tetragonal BaSnGeSbAs in P4₂, temperature: 300; PBEsol; four-phonon scattering fraction for heat-carrying phonons at room temperature (BTE, PBEsol): 26.0 %; PBEsol BTE phonon MFP at 50% thermal conductivity accumulation at room temperature: 10.2 nm
orthorhombic CuHgInTe₃ in P222₁, temperature: 300; PBEsol; four-phonon scattering fraction for heat-carrying phonons at room temperature (BTE, PBEsol): 30.3 %; PBEsol BTE phonon MFP at 50% thermal conductivity accumulation at room temperature: 61.6 nm